Mn2CrCGe (space group I4/mcm), (100) surface, 7.8 Å slab by PBEsol => work function φ 3.84 eV
MgScZr2 (space group P4mm) by PET-MAD-S 1.6 (machine-learned potential) => K0 57 GPa
PtZnIn, (110) thin film, film thickness ~11 Å by HSE06 => calculated bandgap energy 0.00 eV
Pd7AuAl8 (space group Cm) by PBEsol => heat of formation -0.70 eV per atom
orthorhombic europium diiodide (space group Pbca) by HSEsol => magnetic moment per atom 2.33 Bohr magnetons per atom
CrB-type manganese monoboride, (001) surface, 4.4 Å slab by PBEsol => work function φ 4.86 eV
Na3Sr2CaSb2Bi (space group Amm2) by PET-OMat-S (machine-learned potential) => lowest q = 0 optical phonon frequency ν_opt (minus sign if imaginary) 63.98 cm-1
Pd3Ni (space group P6_3/mmc) by PET-OMat-S (machine-learned potential) => mean atomic volume 14.3 Å³ per atom
lanthanum ytterbium oxide perovskite, neutral Li_i center, supercell size: 40 atoms, reference: pure elements by PBEsol (remark: doubtful) => E_form -1.21 eV
Cs2Sr4BiSbO10 (space group C2/m) by PBEsol => average electron effective mass 0.58 mₑ
DyCuAl (space group P-62m), (10-10) surface, 6.0 Å film by PBEsol (remark: doubtful) => surface energy σ 1.38 J/m2
magnesium nitride (space group Ia-3), Ni_Mg center, substituted fraction x = 1/24 by PBEsol => net spin magnetisation per cell 2 μ_B, max. atomic spin moment ms 1.235 μ_B
CdZn2STe2 (space group Imm2) by Stillinger-Weber (force field) (remark: without LO-TO splitting) => ω_max(Γ) 410 cm-1
HfW2MoSi8 (space group Fmmm), Al_Si center (next to 1 Mo, 5 Si and 4 W), substituted fraction x = 1/16 by r2SCAN => a-axis length 6.475 Å, unit-cell edge length b 6.488 Å, lattice parameter c 16.08 Å, average distance from the impurity site to the 10 nearest atoms 2.665 Å, volumetric strain based on volume per atom 0.759 %
LaMnAl3 (space group Pm-3m), neutral Al_La center, supercell of 40 atoms by r2SCAN+SOC => near-Fermi-level density of states (DOS, window half-width ≈ 0.4 eV) 0.365 states/eV per atom
Sc3Co2Pd (space group P4/mmm), (110) surface, 8.9 Å slab by PBEsol => work function φ 3.88 eV
ZrCoC (space group P-62m), (10-10) surface, 5.1 Å slab by HSE12s (remark: doubtful) => work function φ 3.05 eV
Co5Pt6Ni (space group Immm), neutral Ni_Co center (site 2 of 3), supercell size: 36 atoms, reference: pure elements by PBEsol => E_form -0.09 eV
Ni3Cu2Ga (space group Cmmm), neutral Ga-on-Cu antisite, 36-atom cell, from the pure elements by MACE-MPA-0 (machine-learned potential) => E_form -0.96 eV
Cd6S4SeTe (space group P3m1), neutral V_Cd center (site 1 of 6), supercell of 36 atoms by PBEsol (remark: doubtful: the moment doesn't fit the electron count, so bands are partly filled on this k-mesh) => net spin magnetisation per cell 0.667 μ_B, max. atomic spin moment ms 0.124 μ_B
Sc2Te (space group P4/nmm) by PBEsol => mass per unit volume 4.910 g/cc, average distance from each atom to its closest neighbor 2.917 Å, average distance between Te and its 6 nearest neighbours 2.979 Å
WIr5Al4 (space group P4/mmm), (101) surface, 11.4 Å film by HSE06 => calculated bandgap energy 0.00 eV
lithium platinate (space group C2/m) by PBEsol => Debye temperature ΘD from the average sound velocity 408.7 K
Rb3ErP2O8 (space group P-3m1), Cs_Rb center (12-fold site), doped with 16.7% cesium by PBEsol => net spin magnetisation per cell 6 μ_B, max. atomic spin moment ms 2.856 μ_B